Relaxed structures from a DFT study of W on Si's site in SiC (F-43m)

They can include metastable forms and reference structures, such as a clean host or a free molecule. Learned potentials proposed many of the starting structures, and made any amorphous part.

A periodic cell (C108Si107W, net moment 2 μB), relaxed in HSE06:
216
Lattice="0 13.0701 0 -13.0701 0 0 0 0 13.0701" pbc="T T T"
Si -8.713 0 0
Si -4.357 0 0
W 0 0 0
Si -10.864 2.206 0.003
Si -6.535 2.18 0
Si -8.703 4.367 0
Si -4.367 4.367 0
Si 0 4.357 0
Si -10.89 6.535 0
Si -6.535 6.535 0
Si -2.18 6.535 0
Si -8.703 8.703 0
Si -4.367 8.703 0
Si 0 8.713 0
Si -6.535 10.89 0
Si -2.206 10.864 0.003
C -7.624 1.09 1.09
C -3.271 1.091 1.091
C -9.782 3.288 1.094
C -5.448 3.27 1.09
C -1.091 3.271 1.091
C -11.98 5.446 1.09
C -3.27 5.448 1.09
C -7.619 5.451 1.091
C -9.8 7.622 1.09
C -5.451 7.619 1.091
C -1.09 7.624 1.09
C -11.979 9.799 1.091
C -7.622 9.8 1.09
C -3.288 9.782 1.093
C -9.799 11.979 1.091
C -5.446 11.98 1.09
C -11.899 1.171 1.171
C -1.171 11.899 1.171
Si -10.864 0.003 2.206
Si -6.535 0 2.18
Si -13.068 2.206 2.206
Si -8.707 2.182 2.183
Si -4.361 2.181 2.181
Si -10.888 4.363 2.183
Si -6.535 4.359 2.18
Si -2.181 4.361 2.181
Si -8.711 6.535 2.18
Si -4.359 6.535 2.18
Si 0 6.535 2.18
Si -10.889 8.709 2.181
Si -6.535 8.711 2.18
Si -2.183 8.707 2.183
Si -8.709 10.889 2.181
Si -4.363 10.887 2.183
Si -0.003 10.864 2.206
Si -2.206 13.067 2.206
C -9.782 1.093 3.288
C -5.448 1.09 3.27
C -1.091 1.091 3.271
C -11.977 3.288 3.288
C -7.621 3.271 3.271
C -3.269 3.269 3.269
C -9.799 5.449 3.271
C -5.446 5.446 3.269
C -1.09 5.448 3.27
C -11.98 7.622 3.27
C -7.624 7.624 3.269
C -3.271 7.621 3.271
C -9.801 9.801 3.269
C -5.449 9.799 3.271
C -1.093 9.782 3.288
C -11.979 11.979 3.271
C -7.622 11.98 3.27
C -3.288 11.977 3.288
Si -8.703 0 4.367
Si -4.367 0 4.367
Si 0 0 4.357
Si -10.888 2.182 4.363
Si -6.535 2.18 4.359
Si -2.181 2.181 4.361
Si -8.712 4.358 4.359
Si -4.358 4.358 4.358
Si 0 4.367 4.367
Si -10.89 6.535 4.359
Si -6.535 6.535 4.358
Si -2.18 6.535 4.359
Si -8.712 8.712 4.358
Si -4.359 8.711 4.359
Si 0 8.703 4.367
Si -10.889 10.889 4.361
Si -6.535 10.89 4.359
Si -2.183 10.887 4.363
C -11.98 1.09 5.446
C -3.27 1.09 5.448
C -9.799 3.271 5.449
C -5.446 3.269 5.446
C -1.09 3.27 5.448
C -7.623 5.447 5.447
C -3.269 5.446 5.446
C -9.801 7.624 5.446
C -5.447 7.623 5.447
C -11.98 9.8 5.448
C -7.624 9.801 5.446
C -3.271 9.799 5.449
C -9.8 11.98 5.448
C -1.09 11.98 5.446
C -7.619 1.091 5.451
C -11.98 5.451 5.451
C -1.091 7.619 5.451
C -5.451 11.979 5.451
Si -10.89 0 6.535
Si -6.535 0 6.535
Si -2.18 0 6.535
Si -8.711 2.18 6.535
Si -4.359 2.18 6.535
Si 0 2.18 6.535
Si -10.89 4.359 6.535
Si -6.535 4.358 6.535
Si -2.18 4.359 6.535
Si -8.712 6.535 6.535
Si -4.358 6.535 6.535
Si 0 6.535 6.535
Si -10.89 8.711 6.535
Si -6.535 8.712 6.535
Si -2.18 8.711 6.535
Si -8.711 10.89 6.535
Si -4.359 10.89 6.535
Si 0 10.89 6.535
C -9.8 1.09 7.622
C -5.451 1.09 7.619
C -1.09 1.09 7.624
C -11.98 3.27 7.622
C -7.624 3.269 7.624
C -3.271 3.271 7.621
C -9.801 5.446 7.624
C -5.447 5.447 7.623
C -1.091 5.451 7.619
C -11.98 7.619 7.619
C -7.623 7.623 7.623
C -3.269 7.624 7.624
C -9.799 9.799 7.621
C -5.446 9.801 7.624
C -1.09 9.8 7.622
C -11.98 11.98 7.624
C -7.619 11.979 7.619
C -3.27 11.98 7.622
Si -8.703 0 8.703
Si -4.367 0 8.703
Si 0 0 8.713
Si -10.889 2.181 8.709
Si -6.535 2.18 8.711
Si -2.183 2.182 8.707
Si -8.712 4.358 8.712
Si -4.359 4.358 8.712
Si 0 4.367 8.703
Si -10.89 6.535 8.711
Si -6.535 6.535 8.712
Si -2.18 6.535 8.711
Si -8.712 8.711 8.712
Si -4.358 8.712 8.712
Si 0 8.703 8.703
Si -10.888 10.887 8.707
Si -6.535 10.89 8.711
Si -2.181 10.889 8.709
C -11.979 1.091 9.799
C -7.622 1.09 9.8
C -3.288 1.093 9.782
C -9.801 3.269 9.801
C -5.449 3.271 9.799
C -1.094 3.288 9.782
C -11.98 5.448 9.8
C -7.624 5.446 9.801
C -3.271 5.449 9.799
C -9.799 7.621 9.799
C -5.446 7.624 9.801
C -1.09 7.622 9.8
C -11.977 9.782 9.782
C -7.621 9.799 9.799
C -3.269 9.801 9.801
C -9.782 11.977 9.782
C -5.448 11.98 9.8
C -1.091 11.979 9.799
Si -6.535 0 10.89
Si -2.206 0.002 10.864
Si -8.709 2.181 10.889
Si -4.363 2.182 10.888
Si -0.003 2.206 10.864
Si -10.889 4.361 10.889
Si -6.535 4.359 10.89
Si -2.183 4.363 10.888
Si -8.711 6.535 10.89
Si -4.359 6.535 10.89
Si 0 6.535 10.89
Si -10.888 8.707 10.888
Si -6.535 8.711 10.89
Si -2.181 8.709 10.889
Si -13.068 10.864 10.864
Si -8.707 10.887 10.888
Si -4.361 10.889 10.889
Si -10.864 13.067 10.864
C -1.171 1.171 11.899
C -11.899 11.899 11.899
C -9.799 1.091 11.979
C -5.446 1.09 11.98
C -11.979 3.271 11.979
C -7.622 3.27 11.98
C -3.288 3.288 11.977
C -9.8 5.448 11.98
C -1.09 5.446 11.98
C -5.451 5.451 11.98
C -11.98 7.624 11.98
C -7.619 7.619 11.98
C -3.27 7.622 11.98
C -9.782 9.782 11.977
C -5.448 9.8 11.98
C -1.091 9.799 11.979
C -7.624 11.98 11.98
C -3.271 11.979 11.979
Si -2.206 2.206 13.068
Si -10.864 10.864 13.068

A periodic cell (C108Si107W, charge +1, net moment 1 μB), relaxed in HSE06:
216
Lattice="0 13.0701 0 -13.0701 0 0 0 0 13.0701" pbc="T T T"
Si -8.704 0 0
Si -4.366 0 0
W 0 0 0
Si -6.535 2.182 0
Si -2.219 2.216 0.015
Si -4.369 4.368 0.002
Si 0 4.363 0
Si -10.889 6.535 0
Si -6.535 6.535 0
Si -2.181 6.535 0
Si -8.701 8.702 0.002
Si 0 8.707 0
Si -10.851 10.854 0.015
Si -6.535 10.888 0
C -11.901 1.137 1.137
C -7.623 1.09 1.09
C -3.279 1.094 1.094
C -9.784 3.283 1.092
C -5.45 3.272 1.091
C -1.09 3.27 1.091
C -11.98 5.446 1.089
C -3.269 5.447 1.09
C -7.621 5.45 1.091
C -9.801 7.623 1.09
C -5.449 7.619 1.091
C -1.09 7.624 1.089
C -11.98 9.8 1.091
C -7.62 9.798 1.091
C -3.286 9.787 1.092
C -1.169 11.933 1.136
C -9.791 11.976 1.094
C -5.447 11.98 1.09
Si -6.535 0 2.182
Si -2.219 0.015 2.216
Si -8.703 2.182 2.182
Si -4.369 2.186 2.186
Si -0.01 2.203 2.203
Si -10.887 4.363 2.179
Si -6.536 4.361 2.182
Si -2.183 4.364 2.185
Si -8.711 6.535 2.181
Si -4.359 6.535 2.181
Si 0 6.535 2.18
Si -10.887 8.706 2.185
Si -6.534 8.709 2.182
Si -2.184 8.707 2.179
Si -13.06 10.867 2.203
Si -8.701 10.884 2.186
Si -4.367 10.888 2.182
Si -10.851 13.055 2.216
C -9.784 1.092 3.283
C -5.45 1.091 3.272
C -1.09 1.091 3.27
C -11.976 3.274 3.274
C -7.623 3.271 3.271
C -3.269 3.269 3.269
C -9.801 5.447 3.27
C -5.446 5.447 3.269
C -1.089 5.447 3.269
C -11.981 7.623 3.269
C -7.624 7.623 3.269
C -3.269 7.623 3.27
C -9.801 9.801 3.269
C -5.448 9.799 3.271
C -1.095 9.797 3.274
C -11.98 11.979 3.27
C -7.62 11.979 3.272
C -3.286 11.978 3.283
Si -4.369 0.002 4.368
Si 0 0 4.363
Si -10.887 2.179 4.364
Si -6.536 2.181 4.361
Si -2.184 2.184 4.364
Si -8.712 4.359 4.359
Si -4.359 4.36 4.36
Si -0.001 4.363 4.363
Si -10.89 6.535 4.359
Si -6.535 6.535 4.359
Si -2.18 6.535 4.359
Si -8.711 8.71 4.36
Si -4.358 8.711 4.359
Si 0.001 8.707 4.363
Si -10.887 10.885 4.364
Si -6.534 10.889 4.361
Si -2.184 10.891 4.363
Si -8.701 13.068 4.368
C -11.98 1.089 5.446
C -3.269 1.09 5.447
C -9.801 3.269 5.447
C -5.446 3.269 5.447
C -1.089 3.269 5.447
C -11.98 5.447 5.447
C -7.624 5.447 5.447
C -3.268 5.446 5.447
C -9.802 7.624 5.447
C -5.446 7.623 5.447
C -1.09 7.623 5.447
C -11.981 9.801 5.447
C -7.624 9.801 5.447
C -3.269 9.801 5.447
C -9.801 11.98 5.447
C -1.09 11.981 5.446
C -7.621 1.091 5.451
C -5.449 11.979 5.451
Si -10.889 0 6.535
Si -6.535 0 6.535
Si -2.181 0 6.535
Si -8.711 2.181 6.535
Si -4.359 2.181 6.535
Si 0 2.18 6.535
Si -10.89 4.359 6.535
Si -6.535 4.359 6.535
Si -2.18 4.359 6.535
Si -8.713 6.535 6.535
Si -4.358 6.535 6.535
Si 0 6.535 6.535
Si -10.89 8.711 6.535
Si -6.535 8.711 6.535
Si -2.18 8.711 6.535
Si -8.711 10.889 6.535
Si -4.359 10.889 6.535
Si 0 10.89 6.535
C -9.801 1.09 7.623
C -5.449 1.091 7.62
C -1.09 1.089 7.625
C -11.981 3.269 7.623
C -7.624 3.269 7.623
C -3.269 3.269 7.623
C -9.802 5.446 7.624
C -5.446 5.447 7.624
C -1.09 5.447 7.623
C -11.98 7.623 7.623
C -7.624 7.623 7.624
C -3.268 7.624 7.624
C -9.801 9.801 7.623
C -5.446 9.801 7.623
C -1.089 9.801 7.623
C -11.98 11.981 7.624
C -7.621 11.979 7.62
C -3.269 11.98 7.623
Si -8.701 0.002 8.703
Si 0 0 8.708
Si -10.887 2.184 8.706
Si -6.534 2.181 8.709
Si -2.184 2.179 8.707
Si -8.711 4.36 8.711
Si -4.358 4.359 8.711
Si 0.001 4.363 8.708
Si -10.89 6.535 8.711
Si -6.535 6.535 8.711
Si -2.18 6.535 8.711
Si -8.712 8.711 8.711
Si -4.359 8.71 8.711
Si -0.001 8.707 8.707
Si -10.887 10.891 8.707
Si -6.536 10.889 8.709
Si -2.184 10.885 8.706
Si -4.369 13.068 8.703
C -11.98 1.091 9.8
C -7.62 1.091 9.798
C -3.286 1.092 9.788
C -9.801 3.269 9.801
C -5.448 3.271 9.799
C -1.094 3.273 9.797
C -11.981 5.447 9.801
C -7.624 5.447 9.801
C -3.269 5.447 9.801
C -9.801 7.623 9.801
C -5.446 7.623 9.801
C -1.089 7.623 9.801
C -11.976 9.796 9.797
C -7.623 9.799 9.799
C -3.269 9.801 9.801
C -9.784 11.978 9.787
C -5.45 11.979 9.799
C -1.09 11.979 9.8
Si -10.851 0.015 10.854
Si -6.535 0 10.889
Si -13.06 2.203 10.867
Si -8.701 2.186 10.884
Si -4.367 2.182 10.888
Si -10.887 4.364 10.886
Si -6.534 4.361 10.889
Si -2.184 4.363 10.891
Si -8.711 6.535 10.889
Si -4.359 6.535 10.889
Si 0 6.535 10.89
Si -10.887 8.707 10.891
Si -6.536 8.709 10.889
Si -2.183 8.706 10.886
Si -8.703 10.888 10.888
Si -4.369 10.884 10.884
Si -0.01 10.867 10.867
Si -2.219 13.055 10.854
C -1.169 1.136 11.934
C -11.901 11.933 11.934
C -9.791 1.094 11.976
C -5.448 1.09 11.98
C -11.98 3.27 11.979
C -7.62 3.272 11.979
C -3.286 3.283 11.978
C -9.801 5.447 11.98
C -1.09 5.446 11.981
C -5.449 5.45 11.979
C -11.98 7.624 11.981
C -7.621 7.619 11.979
C -3.269 7.623 11.98
C -9.784 9.787 11.978
C -5.45 9.798 11.979
C -1.09 9.8 11.979
C -7.623 11.98 11.98
C -3.279 11.976 11.976
Si -10.851 2.216 13.055
Si -8.701 4.368 13.068
Si -4.369 8.702 13.068
Si -2.219 10.854 13.055

A periodic cell (C108Si107W, charge +2), relaxed in HSE06:
216
Lattice="0 13.0701 0 -13.0701 0 0 0 0 13.0701" pbc="T T T"
C -12.017 1.125 1.053
C -7.617 1.092 1.087
C -3.268 1.09 1.089
C -9.8 3.275 1.087
C -5.444 3.27 1.089
C -1.096 3.274 1.086
C -11.981 5.446 1.089
C -7.622 5.448 1.089
C -3.269 5.447 1.088
C -9.802 7.624 1.089
C -5.444 7.623 1.088
C -1.091 7.622 1.089
C -11.984 9.795 1.086
C -7.618 9.796 1.086
C -3.27 9.8 1.089
C -9.767 11.945 1.053
C -5.445 11.98 1.089
C -1.096 11.978 1.086
Si -8.671 2.221 2.149
Si -0.043 10.849 2.149
W -10.892 0 2.178
Si -6.522 0 2.178
Si -2.192 0 2.178
Si -4.357 2.181 2.178
Si -0.043 2.221 2.208
Si -10.892 4.37 2.178
Si -6.525 4.366 2.175
Si -2.188 4.366 2.182
Si -8.71 6.535 2.178
Si -4.357 6.535 2.178
Si -0.003 6.535 2.178
Si -10.892 8.7 2.178
Si -6.525 8.704 2.182
Si -2.188 8.704 2.175
Si -8.671 10.849 2.208
Si -4.357 10.889 2.178
C -9.767 1.125 3.303
C -5.445 1.09 3.268
C -1.096 1.092 3.27
C -11.984 3.275 3.27
C -7.618 3.274 3.271
C -3.27 3.27 3.268
C -9.802 5.446 3.268
C -5.444 5.447 3.269
C -1.091 5.448 3.268
C -11.981 7.624 3.268
C -7.622 7.622 3.268
C -3.269 7.623 3.269
C -9.8 9.795 3.27
C -5.444 9.8 3.268
C -1.096 9.796 3.271
C -12.017 11.945 3.303
C -7.617 11.978 3.27
C -3.268 11.98 3.268
Si -4.357 0 4.36
Si -0.043 0.03 4.399
Si -10.921 2.221 4.399
Si -6.526 2.181 4.359
Si -2.192 2.188 4.367
Si -8.711 4.366 4.359
Si -4.358 4.36 4.36
Si -0.01 4.371 4.367
Si -10.892 6.535 4.36
Si -6.532 6.534 4.36
Si -2.182 6.536 4.36
Si -8.703 8.699 4.367
Si -4.356 8.71 4.36
Si -0.003 8.704 4.359
Si -10.862 10.849 4.399
Si -6.521 10.882 4.367
Si -2.188 10.889 4.359
Si -8.671 13.041 4.399
C -3.27 1.09 5.448
C -5.446 3.268 5.447
C -1.091 3.269 5.448
C -11.981 5.448 5.448
C -7.623 5.446 5.447
C -3.268 5.447 5.447
C -9.802 7.622 5.448
C -5.445 7.624 5.447
C -1.09 7.624 5.447
C -7.622 9.801 5.448
C -3.268 9.802 5.447
C -5.444 11.981 5.448
C -11.984 1.092 5.453
C -7.618 1.093 5.453
C -9.799 3.274 5.453
C -11.984 9.796 5.452
C -9.8 11.978 5.453
C -1.096 11.978 5.452
Si -10.892 0 6.548
Si -2.188 0.004 6.545
Si -8.711 2.181 6.544
Si -4.358 2.181 6.539
Si -0.01 2.188 6.549
Si -10.895 4.366 6.545
Si -6.533 4.359 6.537
Si -2.183 4.361 6.539
Si -8.71 6.534 6.539
Si -4.357 6.535 6.537
Si -0.003 6.536 6.539
Si -10.888 8.704 6.545
Si -6.531 8.709 6.539
Si -2.18 8.711 6.537
Si -8.703 10.882 6.549
Si -4.356 10.889 6.539
Si -0.003 10.889 6.544
Si -6.525 13.066 6.545
C -9.802 1.09 7.625
C -5.444 1.09 7.626
C -1.091 1.089 7.627
C -11.981 3.27 7.627
C -7.623 3.268 7.624
C -3.268 3.268 7.625
C -9.801 5.447 7.626
C -5.446 5.446 7.624
C -1.09 5.446 7.625
C -11.982 7.623 7.626
C -7.623 7.624 7.625
C -3.268 7.624 7.624
C -9.802 9.8 7.627
C -5.445 9.802 7.625
C -1.09 9.802 7.624
C -11.981 11.98 7.625
C -7.622 11.981 7.627
C -3.269 11.98 7.626
Si -8.71 0 8.713
Si -4.357 0 8.713
Si -0.003 0 8.713
Si -10.892 2.181 8.713
Si -6.532 2.181 8.712
Si -2.182 2.181 8.714
Si -8.71 4.36 8.712
Si -4.357 4.359 8.713
Si -0.003 4.36 8.714
Si -10.892 6.535 8.713
Si -6.533 6.535 8.713
Si -2.181 6.535 8.713
Si -8.71 8.71 8.714
Si -4.357 8.711 8.713
Si -0.003 8.71 8.712
Si -10.892 10.889 8.713
Si -6.532 10.889 8.714
Si -2.182 10.889 8.712
C -11.981 1.09 9.802
C -7.622 1.089 9.8
C -3.269 1.09 9.801
C -9.802 3.27 9.8
C -5.445 3.268 9.802
C -1.09 3.268 9.803
C -11.982 5.447 9.801
C -7.623 5.446 9.802
C -3.268 5.446 9.802
C -9.801 7.623 9.801
C -5.446 7.624 9.802
C -1.09 7.624 9.802
C -11.981 9.8 9.8
C -7.623 9.802 9.803
C -3.268 9.802 9.802
C -9.802 11.98 9.802
C -5.444 11.98 9.801
C -1.091 11.981 9.8
Si -10.892 0 10.878
Si -6.526 0.004 10.882
Si -8.703 2.188 10.878
Si -4.356 2.181 10.888
Si -0.003 2.181 10.882
Si -10.888 4.366 10.882
Si -6.531 4.361 10.888
Si -2.18 4.359 10.89
Si -8.71 6.536 10.888
Si -4.357 6.535 10.89
Si -0.003 6.534 10.888
Si -10.895 8.704 10.882
Si -6.533 8.711 10.89
Si -2.183 8.709 10.888
Si -8.711 10.889 10.882
Si -4.358 10.889 10.888
Si -0.01 10.882 10.878
Si -2.188 13.066 10.882
C -9.8 1.092 11.974
C -5.444 1.089 11.979
C -1.096 1.093 11.974
C -11.984 3.274 11.974
C -7.622 3.269 11.979
C -3.268 3.268 11.98
C -9.802 5.448 11.979
C -5.445 5.447 11.98
C -1.09 5.446 11.98
C -11.981 7.622 11.979
C -7.623 7.624 11.98
C -3.268 7.624 11.98
C -9.799 9.796 11.974
C -5.446 9.802 11.98
C -1.091 9.801 11.979
C -11.984 11.978 11.974
C -7.618 11.978 11.974
C -3.27 11.981 11.979
Si -8.671 0.03 13.027
Si -10.862 2.221 13.027
Si -10.921 10.849 13.027
Si -0.043 13.041 13.027
Si -4.357 0 13.067
Si -6.521 2.188 13.06
Si -2.188 2.181 13.068
Si -8.703 4.371 13.06
Si -4.356 4.36 13.067
Si -0.003 4.366 13.068
Si -10.892 6.535 13.067
Si -6.532 6.536 13.067
Si -2.182 6.534 13.067
Si -8.711 8.704 13.068
Si -4.358 8.71 13.067
Si -0.01 8.699 13.06
Si -6.526 10.889 13.068
Si -2.192 10.882 13.06

A periodic cell (C108Si107W, charge +2), relaxed in HSE06:
216
Lattice="0 13.0701 0 -13.0701 0 0 0 0 13.0701" pbc="T T T"
Si -8.7 0 -0.001
Si -4.37 0 -0.001
W 0 0 -0.001
Si -6.535 2.181 -0.001
Si -2.221 2.221 0.029
Si -4.366 4.366 0.003
Si 0 4.37 -0.001
Si -10.889 6.535 -0.001
Si -6.535 6.535 -0.001
Si -2.182 6.535 -0.001
Si -8.704 8.704 0.003
Si 0 8.7 -0.001
Si -10.849 10.849 0.029
Si -6.535 10.889 -0.001
C -11.945 1.125 1.124
C -7.624 1.089 1.089
C -3.275 1.092 1.091
C -9.796 3.274 1.092
C -5.448 3.27 1.089
C -1.092 3.275 1.091
C -11.981 5.446 1.089
C -7.623 5.447 1.09
C -3.27 5.448 1.089
C -9.8 7.622 1.089
C -5.447 7.623 1.09
C -1.09 7.623 1.089
C -11.978 9.795 1.091
C -7.622 9.8 1.089
C -3.274 9.796 1.092
C -1.125 11.945 1.124
C -9.795 11.978 1.091
C -5.447 11.98 1.089
Si -6.535 0 2.181
Si -2.221 0.029 2.22
Si -8.704 2.181 2.18
Si -4.371 2.188 2.188
Si -0.03 2.221 2.22
Si -10.889 4.366 2.18
Si -6.536 4.36 2.181
Si -2.189 4.371 2.188
Si -8.71 6.534 2.181
Si -4.36 6.536 2.181
Si 0 6.535 2.181
Si -10.882 8.699 2.188
Si -6.534 8.71 2.181
Si -2.181 8.704 2.18
Si -13.041 10.849 2.22
Si -8.699 10.881 2.188
Si -4.366 10.889 2.18
Si -10.849 13.04 2.22
C -9.796 1.092 3.273
C -5.448 1.089 3.269
C -1.092 1.092 3.274
C -11.978 3.274 3.273
C -7.624 3.268 3.268
C -3.27 3.269 3.269
C -9.802 5.446 3.268
C -5.447 5.446 3.268
C -1.09 5.448 3.269
C -11.981 7.622 3.269
C -7.624 7.623 3.268
C -3.269 7.624 3.268
C -9.801 9.8 3.269
C -5.446 9.801 3.268
C -1.093 9.796 3.274
C -11.978 11.978 3.274
C -7.622 11.98 3.269
C -3.274 11.977 3.274
Si -4.366 0.004 4.366
Si 0 0 4.369
Si -10.889 2.181 4.365
Si -6.536 2.181 4.36
Si -2.189 2.188 4.37
Si -8.711 4.359 4.358
Si -4.361 4.361 4.36
Si -0.004 4.366 4.366
Si -10.889 6.534 4.36
Si -6.535 6.535 4.358
Si -2.182 6.536 4.36
Si -13.066 8.704 4.366
Si -8.709 8.709 4.36
Si -4.359 8.711 4.358
Si -10.882 10.881 4.37
Si -6.534 10.888 4.36
Si -2.181 10.889 4.365
Si -8.704 13.066 4.366
C -11.981 1.089 5.446
C -7.623 1.09 5.447
C -3.27 1.089 5.448
C -9.802 3.268 5.445
C -5.447 3.268 5.446
C -1.09 3.27 5.448
C -11.98 5.447 5.447
C -7.624 5.446 5.445
C -3.269 5.446 5.446
C -9.802 7.623 5.446
C -5.446 7.624 5.445
C -1.09 7.623 5.447
C -11.981 9.8 5.448
C -7.624 9.801 5.446
C -3.269 9.801 5.445
C -9.8 11.98 5.448
C -5.447 11.98 5.447
C -1.09 11.98 5.446
Si -10.889 0 6.534
Si -6.535 0 6.534
Si -2.182 0 6.534
Si -8.71 2.181 6.533
Si -4.36 2.181 6.535
Si 0 2.181 6.534
Si -10.889 4.36 6.533
Si -6.535 4.359 6.534
Si -2.182 4.36 6.535
Si -8.711 6.535 6.534
Si -4.359 6.535 6.534
Si 0 6.535 6.534
Si -10.889 8.71 6.535
Si -6.535 8.711 6.534
Si -2.182 8.71 6.533
Si -8.71 10.888 6.535
Si -4.36 10.888 6.533
Si 0 10.889 6.534
C -9.8 1.089 7.621
C -5.447 1.09 7.622
C -1.09 1.089 7.623
C -11.981 3.27 7.621
C -7.624 3.268 7.623
C -3.269 3.268 7.624
C -9.802 5.446 7.623
C -5.446 5.446 7.623
C -1.09 5.447 7.622
C -11.98 7.623 7.622
C -7.624 7.624 7.623
C -3.269 7.623 7.623
C -9.802 9.801 7.624
C -5.447 9.801 7.623
C -1.09 9.8 7.621
C -11.981 11.98 7.623
C -7.623 11.98 7.622
C -3.27 11.98 7.621
Si -8.704 0.004 8.703
Si 0 0 8.699
Si -10.882 2.188 8.699
Si -6.534 2.181 8.709
Si -2.181 2.181 8.703
Si -13.066 4.366 8.703
Si -8.709 4.361 8.709
Si -4.359 4.359 8.711
Si -10.889 6.536 8.709
Si -6.535 6.535 8.711
Si -2.182 6.534 8.709
Si -8.711 8.711 8.711
Si -4.361 8.709 8.709
Si -0.004 8.704 8.703
Si -10.889 10.889 8.703
Si -6.536 10.888 8.709
Si -2.189 10.881 8.699
Si -4.366 13.066 8.703
C -11.978 1.092 9.795
C -7.622 1.089 9.8
C -3.274 1.092 9.795
C -9.801 3.269 9.8
C -5.446 3.268 9.801
C -1.093 3.274 9.795
C -11.981 5.448 9.8
C -7.624 5.446 9.801
C -3.269 5.446 9.801
C -9.802 7.624 9.801
C -5.447 7.623 9.801
C -1.09 7.622 9.8
C -11.978 9.796 9.795
C -7.624 9.801 9.801
C -3.27 9.8 9.8
C -9.796 11.977 9.795
C -5.448 11.98 9.8
C -1.092 11.978 9.795
Si -10.849 0.029 10.848
Si -13.041 2.221 10.848
Si -0.03 10.849 10.848
Si -2.221 13.04 10.848
Si -6.535 0 10.888
Si -8.699 2.188 10.881
Si -4.366 2.181 10.888
Si -10.882 4.371 10.881
Si -6.534 4.36 10.888
Si -2.181 4.366 10.888
Si -8.71 6.536 10.888
Si -4.36 6.534 10.888
Si 0 6.535 10.888
Si -10.889 8.704 10.888
Si -6.536 8.71 10.888
Si -2.189 8.699 10.881
Si -8.704 10.889 10.888
Si -4.371 10.881 10.881
C -1.125 1.125 11.944
C -11.945 11.945 11.944
C -9.795 1.092 11.978
C -5.447 1.089 11.98
C -11.978 3.275 11.978
C -7.622 3.27 11.98
C -3.274 3.274 11.977
C -9.8 5.448 11.98
C -5.447 5.447 11.979
C -1.09 5.446 11.98
C -11.981 7.623 11.98
C -7.623 7.623 11.979
C -3.27 7.622 11.98
C -9.796 9.796 11.977
C -5.448 9.8 11.98
C -1.092 9.795 11.978
C -7.624 11.98 11.98
C -3.275 11.978 11.978
Si -10.849 2.221 13.04
Si -2.221 10.849 13.04
Si -8.704 4.366 13.066
Si -4.366 8.704 13.066
